Simulation summary

| formula | space group | system | functional | remark | result |
|---|---|---|---|---|---|
| InAl3P2As2 | P3m1 | S substituting for P (next to 1 Al and 3 In), 1 in 18 | PBEsol | doubtful | net spin moment of the cell 0.498 μB; largest spin moment on one atom 0.007 μB |
| BaNb2O6 | Pbam | (100) surface, 12.1 Å film | HSEsol | - | electron affinity 3.17 eV |
| NaLi₇ | Im-3m | - | r2SCAN | - | volume 23.2 Å³ per atom |
| Ba₃Ru₂O₇ | I4/mmm | neutral vacancy on the Ba sublattice (V(Ba)) (9-fold site), 24-atom supercell, referenced to the pure elements | GAM | doubtful: it includes the strain energy of another functional's geometry | formation energy 4.37 eV |
| GdCu2In | Fm-3m | - | PBEsol+U | - | magnetic moment 1.77 μB per atom |
| HfTi₅Nb₂N₈ | I4/mmm | neutral vacancy on the Nb sublattice (V(Nb)), 32-atom simulation cell | r2SCAN | - | density of states within about 0.4 eV of the Fermi level 0.402 states/eV per atom |
| MoSn₅ | I4/mcm | (100) surface plane, 7.1-Å-thick slab | HSE06 | - | work function 4.31 eV |
| SbN₂Te₂ | P-1 | - | r2SCAN+D3(BJ) | - | lattice constant a 4.086 Å; lattice constant b 4.086 Å; lattice constant c 10.57 Å |
| MgTi₂Ga₂ | P4/mbm | - | r2SCAN+rVV10 | - | density of states within about 0.2 eV of the Fermi level 0.582 states/eV per atom |
| Zr₄C₂TeSe | P-6m2 | - | LDA | doubtful: it includes the strain energy of another functional's geometry | formation energy -1.17 eV per atom |
| Co₂SnGe | P2₁/c | (010) surface plane, 9.4-Å-thick slab | PBEsol | - | surface energy 1.69 J/m² |
| Mg₆SSe₅ | C2/m | (010) surface plane, 17.2-Å-thick slab | SCAN | - | electron affinity 3.48 eV |
| GaAl₂PSb₂ | Cm | (010) surface plane, 10.5-Å-thick slab | HSE06 | - | electron affinity 4.15 eV |
| RbTlS | C2/m | - | LDA | - | theoretical band gap 1.32 eV |
| In₂PAs | Pmc2₁ | (010) surface plane, 21.9-Å-thick slab | optB86b-vdW | doubtful: it includes the strain energy of another functional's geometry | surface energy 0.57 J/m² |
| NaHgSe | C2/m | (010) surface plane, 13.4-Å-thick slab | r2SCAN-L | - | ionization energy 4.87 eV |
| TaNb₄VN₆ | R3 | neutral vacancy on the Nb sublattice (v(Nb)) (site 2 of 2), 48-atom supercell, referenced to the pure elements | r2SCAN+SOC | - | formation energy 2.50 eV |
| Hf4NbS10 | C2/m | - | r2SCAN+D3(BJ) | - | volume 21.7 Å³ per atom |
| AuSnSb₂ | Cmmm | - | WC | - | density of states within about 0.2 eV of the Fermi level 0.465 states/eV per atom; mean Fermi velocity 9.163 10⁵ m/s |
| Sc3InS | Pm-3m | neutral H interstitial, 40-atom cell, from the pure elements | PBEsol | - | formation energy -0.14 eV |
| CaIr₂In₇ | I4/mmm | (100) surface plane, 6.8-Å-thick slab | HSE06 | doubtful | density of states within about 0.2 eV of the Fermi level 0.515 states/eV per atom |
| CoPt₄Ni | P4/mmm | - | r2SCAN | - | bulk modulus 242 GPa |
| Cd₂Zn₃S₅ | C2 | (100) surface plane, 13.2-Å-thick slab | HISS | - | theoretical smallest direct gap 2.639 eV |
| Ru₂GaB | C2/c | Cu replacing Ru (Cu(Ru)), 1/12 substitution | PBEsol | - | density of states within about 0.4 eV of the Fermi level 0.444 states/eV per atom |
| BPSe₄ | P222 | - | vdW-DF-C09 | - | theoretical widest gap near the Fermi level 1.500 eV; theoretical gap between filled and empty levels 1.500 eV |
| Ti₂NbIn | Cmcm | (001) surface plane, 9.4-Å-thick slab | mBEEF | - | theoretical band gap 0.00 eV |
| Ta₃NbV₂C₆ | P3m1 | - | HSEsol | - | density of states within about 0.4 eV of the Fermi level 0.297 states/eV per atom |
| VCo₃ | Pm-3m | Pt replacing vanadium (Pt(V)), 1/8 substitution | PBEsol | - | substitution energy 1.97 eV |
| MgTl2Cl4 | C2/m | (010) surface, 9.5 Å film | r2SCAN | - | ionization energy 6.82 eV |
| Ta₃WS₇Se | Cm | I replacing S (I(S)) (site 6 of 7), 1/21 substitution | rev-vdW-DF2 | - | density of states within about 0.4 eV of the Fermi level 0.488 states/eV per atom |
| RhAuCu2 | P4/mmm | (110) surface, 3.9 Å film | rVV10 | doubtful: it includes the strain energy of another functional's geometry | surface energy 1.63 J/m² |
| CrMnRh₆ | P4/mmm | Mg replacing Mn (Mg(Mn)), 1/4 substitution | PBEsol+DMFT | - | largest lasting moment of a d shell in the paramagnet 3.450 μB; largest instantaneous moment of a d shell 3.663 μB |